Computed values

α-cristobalite SiO₂(101) surface with 4.9 single silanol groups per nm², C atom (in CH3; bonded to 3 H, and to Si of the surface) of reacted GaMe (split into GaHO (with OH from the slab, with no bond to the surface) and CH3 (on Si)), at a coverage of 0.61/nm² by PBEsol ΔSCF on r2SCAN+rVV10 geometries (remark: its lab check passed, but had no case like this; other products may be lower) => C 1s binding energy (referenced to the vacuum level of the adsorbate-free surface, calibrated to one measured line) 289.76 eV